Simulation summary

formula & symmetry & functional & result \\
\hline
Ag-Zn-Al compound AgZn$_{7}$Al$_{12}$ & R$\bar{3}$, rhombohedral & r2SCAN meta-GGA & density of states at the Fermi energy 0.39 per eV per atom \\
thorium ruthenium boride (Th$_{2}$RuB$_{10}$) & Pbam, orthorhombic & r2SCAN meta-GGA & B–B nearest-neighbor distance 1.67 Å; minimum ruthenium–boron bond distance d$_{min}$ 2.23 Å; minimum thorium–boron bond distance d$_{min}$ 2.95 Å \\